Simulation summary

Calculations on the (10-10) surface of Sc2Co3Si (P63/mmc) (4.3 Å film) with HISS (remark: doubtful) yield a workfunction of 3.2 eV.

Calculations on trigonal AlNbCN(112̄0) surface (P3m1, no. 156) (9.7 Å film) with HSE06 yield a workfunction of 3.6 eV.

Calculations on tetragonal LaPd₂Sb₂(100) surface (P4/nmm, no. 129) (9.3 Å film) with PBEsol yield a workfunction of 4.2 eV.

Calculations on a (110) thin film of MnFe₂Ge (about 8 Å thick, with Co for the outermost Fe) with HSE06 (remark: doubtful) yield a workfunction of 4.4 eV.

With rVV10, we obtain for a freestanding sheet of monoclinic PdCuBr₆ (C2/m, no. 12) (2 layers) a workfunction of 6.3 eV.

With PBEsol, we obtain for tetragonal YCu₄As₂(100) surface (P4₂/mnm, no. 136) (11.0 Å film) a workfunction of 4.7 eV.

Calculations on orthorhombic Pd₅NiGeSi₂(010) surface (Amm2, no. 38) (5.6 Å film) with r2SCAN+rVV10 yield a workfunction of 4.7 eV.

With vdW-DF-cx, we obtain for the (010) surface of V5Cu (Cmmm) (18.0 Å film) a workfunction of 4.4 eV.

Calculations on rhombohedral Nb₃W₄(0001) surface (R3̄m, no. 166) (12.9 Å film) with PBEsol yield a workfunction of 3.6 eV.

Calculations on monoclinic Ru₅Rh(010) surface (Cm, no. 8) (6.7 Å film) with PBEsol yield a workfunction of 4.6 eV.

Calculations on the (100) surface of PdAu4Ag3 (I4/mmm) (4.0 Å film) with r2SCAN+SOC (remark: doubtful) yield a workfunction of 4.9 eV.

With PBEsol, we obtain for tetragonal TaNb₂W₃(110) surface (P4/mmm, no. 123) (4.5 Å film) a workfunction of 4.6 eV.

With HSEsol, we obtain for orthorhombic Cu₂Zn₃(100) surface (Fdd2, no. 43) (8.7 Å film) a workfunction of 4.6 eV.

With optPBE-vdW, we obtain for trigonal RhNi₂Te₆(112̄0) surface (P3̄1m, no. 162) (10.1 Å film) a workfunction of 4.9 eV.

Calculations on monoclinic AgTeSe₄(110) surface (P2/c, no. 13) (11.9 Å film) with PBEsol yield a workfunction of 4.9 eV.

With r²SCAN, we obtain for trigonal SrLaPt₂P₂(112̄0) surface (P3̄m1, no. 164) (6.2 Å film) a workfunction of 3.6 eV.